At the r2SCAN+rVV10 level, the reaction Sn-O-H* + GaMe3 → Sn-O-GaMe2* + CH4 (next cycle's ligand exchange; following O-H* + SnCl4 → O-SnCl3* + HCl and then O-SnCl3* + H2O → O-SnCl2(OH)* + HCl and then O-SnCl2(OH)* + H2O → O-SnCl(OH)2* + HCl and then O-SnCl(OH)2* + H2O → O-Sn(OH)3* + HCl; the grafted Sn is bonded to one O and one OH of the surface) on α-cristobalite SiO2(101) slab with 4.9 single Si–OH groups per square nanometer of surface (cell area 1.63 nm²) (remark: not checked against measurements; the starting surface has a lower form) shows a reactant adsorption energy (negative if bound) of -1.00 eV, a reaction energy from separated reactants to separated products of -1.69 eV, a reaction energy from isolated reactants to adsorbed products (before desorption) of -1.91 eV and a volatile by-product desorption energy of 0.22 eV.
According to rev-vdW-DF2//r2SCAN+rVV10, the reaction SiHCl3(g) → SiCl3* + H* (dissociative adsorption) at two top atoms that face each other across a trough (bare Si and bare Si) on otherwise H-terminated Si(110) (1.25 nm² supercell) (remark: not checked against measurements) has an adsorption energy before reaction (negative if bound) of -0.31 eV and a reaction energy relative to the separated reactants of -2.33 eV.
At the rev-vdW-DF2//r2SCAN+rVV10 level, the etch step Cl2(g) → Cl (on a further I) + Cl (on the site's own Ge), with none of the surface's bonds parted, and I-I formed (the first reaction of Cl2 near the Ge-Ge dimer bond of (*Ge)2(*GeI)GeI) on germanium (100)-(2×1) with a single iodine on each dimer atom (1.28 nm² supercell) (remark: not checked against measurements) shows an adsorption energy before reaction (negative if bound) of -0.28 eV and a reaction energy from the separated reactants to the product of 0.03 eV.
At the HSE06-D3(BJ)//r2SCAN+rVV10 level, the etch step (*N)SiF3 + Cl(g) → *N• + SiClF3(g) (Cl• breaking the last Si-N back bond, from the Si side; once the site has reacted with 2 HF) on amorphous Si3N4 with 4.3 F and 4.3 NH per nm² (at a site where one Si atom starts bonded to F at 1.57, F at 1.58, F at 1.58, N at 1.67 Å, 1.16 nm² cell) (remark: not checked against measurements; one patch of a glass that a learned potential made; one site of one small amorphous model; the surface is metastable, as it has a lower form; without the halogen atom's spin-orbit coupling) shows an adsorption energy before reaction (negative if bound) of -1.08 eV.